crystal & symmetry & system & theory & volume per atom [Å^3/atom] \\
\hline
Ta$_{2}$Ba$_{3}$O$_{8}$ & No. 166 & - & r2SCAN & 17 \\
CsLiGeF6 & P312 & -1.5% biaxial strain in the (0001) plane & HSE06 & 17 \\
In3TeSeS & P3m1 & - & TM & 25 \\
CuNiTe & No. 216 & at 20 GPa & TM & 14 \\
SnSi$_{6}$C & No. 156 & at 10 GPa & mBEEF & 17 \\
Mg$_{2}$AsCl & No. 123 & - & HSE06 & 20 \\
LaYNb4Ru6 & I4/mmm & - & r2SCAN+SOC & 18 \\
Fe$_{2}$Sr$_{2}$OS$_{2}$Br$_{2}$ & No. 139 & - & r2SCAN & 21 \\
Ga$_{2}$ZnRu$_{3}$ & No. 123 & - & HSE06 & 13 \\
Zr$_{3}$N$_{2}$ & No. 166 & - & PET-OMat-S (machine-learned potential) & 15 \\
CdHg2S3 & P1 & - & r2SCAN+D3(BJ) & 23 \\
AuCoP & P4/nmm & - & r2SCAN & 14 \\
SrGeV2O8 & C2/m & - & mBEEF & 14 \\
BeHgMg2Te4 & R3m & - & r2SCAN & 31 \\
InGaSTe2 & Cc & - & PET-OMat-S (machine-learned potential) & 33 \\
TiMoSi2C4 & P3m1 & at 16 GPa & HSE06 & 11 \\